With PBEsol, we obtain for ScTa2Fe3 in No. 123 a net magnetization of 0.16 μ_B/atom.
Calculations on TiRuAl2 in No. 225 with N12 yield a net magnetization of 0.10 μ_B/atom.
Calculations on WHfVO6 in No. 149 with HISS (remark: not the ground state) yield a net magnetization of 0.33 μ_B/atom.
With PBEsol, we obtain for Ta4Nb4CoRu in No. 65 (remark: doubtful: it relaxed to a cell whose proportions differ from the given one's by over 8%) a net magnetization of 0.04 μ_B/atom.
With PBEsol+SOC, we obtain for ScTiS in No. 129 a net magnetization of 0.16 μ_B/atom.
With r²SCAN+D3(BJ), we obtain for W2VS5Te in No. 8 a net magnetization of 0.09 μ_B/atom.
With MS-B86bl, we obtain for NbFePt2 in No. 123 a net magnetization of 0.29 μ_B/atom.
Calculations on HfV2S3Se3 in No. 156 with r²SCAN+rVV10 yield a net magnetization of 0.23 μ_B/atom.
With HSE06, we obtain for Mn4Pt4BiSb3 in P-43m a net magnetization of 1.41 μ_B/atom.
Calculations on Pt3Ni2Au in P4/mmm (at 5 GPa) with LDA yield a net magnetization of 0.22 μ_B/atom.
With r²SCAN+SOC, we obtain for CoMn2Ni in No. 123 (remark: not the ground state) a net magnetization of 2.12 μ_B/atom.
Calculations on HfVTi2S8 in No. 156 (with the lattice vectors of HfZrTi2S8) with HSE06 yield a net magnetization of 0.08 μ_B/atom.